Q: What does PET-OMat-S (machine-learned potential) give for ScInN₂ (space group No. 129)?
A: The C44 is 123.7 GPa, the VRH Poisson's ratio is 0.246, the polycrystalline longitudinal elastic wave velocity v_l is 7.125 km/s, the speed of sound (shear waves, polycrystal) is 4.133 km/s and the θ_D from the mean sound velocity is 591.6 K.